First-principles data

| formula | symmetry | case | method | remark | result | measured |
|---|---|---|---|---|---|---|
| In4AsN3 | P-43m | neutral interstitial F atom, 32-atom cell | GGA-PBEsol | - | maximum host-atom displacement 0.076 angstrom | - |
| BAs | P-6m2 | 2D sheet, 2 layers | rev-vdW-DF2 | - | cleaving energy 0.33 J m⁻² | - |
| Au4N3F3 | C2 | (100) surface, 9.0 Å film | r²SCAN | - | computed VBM–CBM gap 0.36 eV | - |
| Pt2GeSi | Pmn21 | - | PET-MAD-S 1.6 (machine-learned potential) | - | formation energy from the elements -0.58 eV/atom | - |
| FeNiB | Ima2 | (0 1 0)-oriented surface, 5.0 Å film | GGA-PBEsol | - | surface energy σ 3.23 J m⁻² | - |
| FeB-type HfSi | - | (1 0 0)-oriented surface, 3.4 Å film | r²SCAN | - | WF 3.10 eV | - |
| beta′-AgCd | - | (1 1 0)-oriented surface, 4.7 Å film | DFT-LDA | doubtful | electronic density of states near the Fermi level (within about 0.2 eV) 0.474 states/eV per atom | - |
| corundum V2O3 | R-3c | (0001) surface, 9.5 Å film | r²SCAN+D3(BJ)-ATM | - | WF 3.29 eV | V2O3 (R-3c): work function 4.9 eV (photoemission spectroscopy) |
| Ti2VCN2 | P3m1 | neutral Ti vacancy defect (next to 6 N), 24-atom cell, from the pure elements | r²SCAN | - | formation energy 3.61 eV | - |
| α-SnO | - | 2D sheet, 1 layer | optB88-vdW | - | ionization energy 5.23 eV | SnO (P4/nmm): ionisation energy 4.65 eV (film, p-type, measured in air, photoelectron spectroscopy in air) |
| GaAs | - | (1 1 0)-oriented surface, 8.0 Å film | PBEsol+D3(BJ) | - | ionization energy 4.97 eV | ionisation energy 5.56 eV (single crystal, (110) face, cleaved surface, photoelectric yield) |
| SbI3ClF7 | P1 | - | r²SCAN+D3(BJ)-ATM | - | formation energy from the elements -1.63 eV/atom | - |
| alpha-Si3N4 | P31c | Si-site Sb (site 2 of 2), 1 in 12 | GGA-PBEsol | - | a 7.973 angstrom; lattice parameter c 5.666 angstrom; average distance from the dopant site to its 4 nearest neighbors 2.024 angstrom; relative change in volume per atom 4.538 % | - |
| half-Heusler NbFeSb | - | (1 1 0)-oriented surface, 16.8 Å film | PBEsol+U | doubtful | WF 4.20 eV | - |
| YNi2Ge2 | I4/mmm | neutral H interstitial, 25-atom cell | GGA-PBE | - | maximum host-atom displacement 0.165 angstrom | - |
| Ga3AsP2O12 | C2 | - | r²SCAN | - | electron band mass 0.58 m₀ | - |